## intermetallic Mg₈Pd₂Sn₃ (Cmmm)
r²SCAN+rVV10 results
density of states N(E) averaged over approximately EF ± 0.4 eV: 0.303 states/eV per atom

## ZrSe₂Br₂ (P-1), nanosheet, 2L
HSE06+D3 results
electron affinity χ: 4.17 eV

## barite-type TlO₄Cl, (001) surface, 3.7 Å slab
HSEsol+SOC results
electron affinity χ: 2.88 eV

## intermetallic BaMg₃ (Fm-3m)
HSE06 results
theoretical bandgap energy: 0.00 eV

## niobium molybdenum oxide NbMoO₄ (I-4m2), (100) surface, 6.0 Å slab
HSE06 results
theoretical bandgap energy: 0.00 eV

## ordered Mg₀.₅Hg₀.₅S (Cm)
DSH results
theoretical bandgap energy: 2.50 eV

## strontium antimonide Sr₂Sb (I4/mmm), (100) surface, 4.9 Å slab
PBEsol results
electron affinity χ: 2.16 eV

## intermetallic Ca₂Pd₂Ag (Immm), (100) surface, 6.7 Å slab
HSE12s+SOC results
remark: doubtful: it includes the strain energy of another functional's geometry
γ_surf: 0.90 J/m²

## Pd3Au (I4/mmm), neutral Pd vacancy (site 1 of 2), 32-atom cell
PBEsol results
density of states N(E) averaged over approximately EF ± 0.4 eV: 1.375 states/eV per atom

## Sb₄Te₃ (R-3m), Zr substituting for Sb (6-fold site), 1 out of 16
r²SCAN results
substitution energy: -1.86 eV

## silver technetium iodide Ag₂TcI₆ (R-3)
r²SCAN results
remark: doubtful: it includes the strain energy of another functional's geometry
heat of formation: -0.31 eV/atom

## intermetallic ZrNb₃Ta₂Au₄ (Amm2)
PET-MAD-S 1.6 (machine-learned potential) results
heat of formation: -0.24 eV/atom